Calculated properties

TaN (tantalum nitride) (space group No. 187), bismuth impurity atoms dissolved, rich limits set by the pure elements or spontaneous vacancies, ignoring other compounds | RPBE on r2SCAN geometries (remark: the same calculation in r2SCAN missed its lab check; this route is in doubt) | equilibrium activation energy for diffusion by the Ta vacancy mechanism, relative to its most stable site (Ta-rich limit) 5.86 eV | activation energy for N-vacancy-mediated diffusion at equilibrium under Ta-rich conditions, referenced to the most stable site 10.07 eV | activation energy for Ta-vacancy-mediated diffusion at equilibrium under N-rich conditions, referenced to the most stable site 3.97 eV | equilibrium activation energy for diffusion by the N vacancy mechanism, relative to its most stable site (N-rich limit) 15.74 eV